First-principles data

Task: estimate the r²SCAN result for a perfect crystal of hcp Ru (uniaxially strained normal to (10-15) at 0 K, clamped laterally, no shear deformation, smallest cell, slip suppressed by construction).
Answer: σ̄_lat at peak normal stress, tension positive 16.4 GPa